DFT results

Rb2CrTlF6 (Fm-3m) by DFT (PBEsol) => net spin moment 0.30 Bohr magnetons per atom
hexagonal ordered Ge0.75Sn0.25 (P6_3mc) by DFT (PBEsol) => E_f 0.05 eV per atom
rhombohedral Tl8C4Te2SeS (R3m), -2% (11-20) biaxial strain by DFT (PBEsol) => V/N 24.4 Å^3/atom
gamma-CuI (F-43m), at 4 GPa by hybrid DFT (HSE06) => calculated energy gap 2.86 eV [expt.: CuI (F-43m) at ambient pressure: band gap = 3.0 eV]
Ga7N2P3As2 (Cm) by GFN1-xTB (tight binding) => lowest zone-centre optic mode frequency (negative when imaginary) 56.85 cm⁻¹
orthorhombic Li5PS4Cl2 (Amm2), +0.5% (001) biaxial strain by HSE06@PBE => calculated minimum direct energy gap 4.018 eV
Hf6S10TeSe, two-dimensional structure by DFT (PBE) => E_vac − E_VBM 5.69 eV
TaWCr2P4 (Amm2), at 6 GPa by rev-vdW-DF2 => V/N 13.4 Å^3/atom